Simulation summary

Within harmonic transition-state theory on r²SCAN+rVV10//rev-vdW-DF2, HCOOH* → CHOH* + O* on Mo(321) already carrying 5.4 × 10¹⁴ I adatoms/cm² (1.11 nm² cell) (remark: the same calculation in rev-vdW-DF2 missed its lab check on clean surfaces' barriers; the layer rearranges into a higher form than its reference, and a lower one may exist; any barrier to entering the layer is left out) is found to have a log10 of the reaction probability per collision from the gas (300 °C, if the layer doesn't block it) of -0.4.